{"compound": "θ-Al2O3", "space_group": "C2/m", "system": "Hf on Al's site next to Mg on Al's site, charge -1, spin 1/2, on the Al site with 6 O at a mean 1.93 Å and the Al site with 6 O at a mean 1.93 Å, about C1 symmetry, nucleus: Al with 6 O at 1.82 to 1.94 Å, 3.04 Å from the atom with the most spin", "method": "r2SCAN on HSE06 geometries", "remark": "the isotropic part lacks core polarization", "²⁷Al isotropic hyperfine coupling constant [MHz]": 70.2, "²⁷Al anisotropic hyperfine constant b (A∥ = a + 2b) [MHz]": 1.71}